Calculated properties

According to DFT-r2SCAN, Ba3 Mg1 O8 Si2 in P-3m1, no. 164 has a density of 5.18 g/cm³, an energy above competing phases of 6 meV/atom and a cohesive energy of 6.05 eV/atom.
At the DFT-r2SCAN level, Al2 Ni2 Ru1 Te1 in P4/nmm, no. 129 shows a volume of 16.3 Å³ per atom.
According to DFT-HSE06, Ga2 O6 Sr3 in I4/mmm, no. 139 has a formation energy of -2.46 eV per atom.
According to DFT-r2SCAN, the (10-17) Ac1 Ra1 S2 surface in R-3m, no. 166 has a surface energy of 0.58 J/m².
According to DFT-r2SCAN, C2 Te1 Zr3 in R3m, no. 160 has a magnetic moment of 0.00 μB per atom.
At the r²SCAN+rVV10 level, C18 Ga3 Li8 in P3m1, no. 156 shows a magnetic moment of 0.00 μB per atom.
At the DFT-r2SCAN level, La2Sn2O7 in Fd-3m (face: (1 1 1)) shows a surface energy of the lowest termination of (111) of 1.30 J/m².
According to DFT-r2SCAN, the (311) Cu3 Mn1 S4 surface in P-43m, no. 215 (remark: may be polar) has a surface energy of 0.55 J/m².
According to DFT-r2SCAN, Li3 Mg2 O6 Ta1 in Fddd, no. 70 has a magnetic moment of 0.00 μB per atom.
At the DFT-r2SCAN level, BaLa3Cu4O12 in Im-3 shows a formation energy of -2.08 eV per atom.
According to DFT-r2SCAN, Ba1 Fe4 Sb12 in Im-3, no. 204 has a magnetic moment of 0.00 μB per atom.
At the DFT-HSE06 level, Pb2 Te3 in C2/c, no. 15 shows a calculated least direct gap of 0.83 eV.
According to DFT-HSE06, B2 Ca1 F8 in P4/nnc, no. 126 has a calculated band gap of 10.52 eV.
According to DFT-r2SCAN, the (110) surface of Cr2GeO6 in P42/mnm has a surface energy of 1.02 J/m².
At the DFT-r2SCAN level, the (11-21) Ge1 In2 Ni2 surface in P-3m1, no. 164 (spin-paired calculation) shows a work function of 4.39 eV.
At the DFT-r2SCAN level, Ac3 O6 Th1 in Ia-3, no. 206 shows a formation energy of -3.62 eV per atom.
At the DFT-r2SCAN level, Pd40 Sc7 Sn8 V1 in I4/mmm, no. 139 shows a magnetic moment of 0.00 μB per atom.
According to DFT-r2SCAN, Ba1 O6 Pb1 Ti2 in I4mm, no. 107 has a volume of 13.0 Å³ per atom.
At the DFT-HSE06 level, Mo12 O48 Sb1 V1 Zr4 in P3, no. 143 shows a calculated band gap of 2.00 eV.
At the DFT-r2SCAN level, Al1 Co1 Ni1 Si2 in P3m1, no. 156 shows a density of 5.47 g/cm³, an energy above competing phases of 24 meV/atom, a cohesive energy of 4.95 eV/atom and a states at Fermi level of 0.26 per eV per atom.
According to DFT-r2SCAN, Pt1 Rh1 Si2 in P21/m, no. 11 has a density of 10.20 g/cm³, an energy above competing phases of -34 meV/atom, a cohesive energy of 5.94 eV/atom and a states at Fermi level of 0.14 per eV per atom.
According to r²SCAN+rVV10, As1 In3 Se3 in Pmn21, no. 31 has a binding energy of a hydrogen-like donor of 10.3 meV, an orbital radius of a hydrogen-like donor of 57.7 Å and a static permittivity that screens a point charge of 12.2.
At the DFT-r2SCAN level, Mg2Rh2Hg in Cmcm shows a volume of 17.1 Å³ per atom.
At the DFT-r2SCAN level, the (001) Be3 Te5 Zn2 surface in P21, no. 4 shows a surface energy of 0.33 J/m².
At the r²SCAN+rVV10 level, As2 K1 Si2 in Immm, no. 71 shows a volume of 27.1 Å³ per atom.
According to DFT-r2SCAN, Al1 Ca3 P3 in Pnma, no. 62 has a volume of 22.7 Å³ per atom.
According to DFT-r2SCAN, the (110) surface of TiGe in Pnma has a surface energy of 1.42 J/m².
According to DFT-HSE06, Cd1 Cl2 in P-3m1, no. 164 has a calculated band gap of 5.00 eV. Experiment gives Cd1 Cl2 (phase not stated) a band gap of 6.7 eV (35 K, approximate, onset of interband transition above exciton peak, reflectance).
According to DFT-HSE06, Ba12 O36 Pt1 Sr5 U6 in P-1, no. 2 has a volume of 17.0 Å³ per atom.
According to DFT-r2SCAN, As1 Ti1 in P63/mmc, no. 194 has a density of 5.90 g/cm³, an energy above competing phases of -156 meV/atom, a cohesive energy of 4.84 eV/atom and a states at Fermi level of 0.47 per eV per atom.
At the r²SCAN+rVV10 level, O4 Te1 Zn1 in Pbcn, no. 60 shows a magnetic moment of 0.00 μB per atom.
According to DFT-r2SCAN, Bi3NbO8 in P-1 has a magnetic moment of 0.00 μB per atom.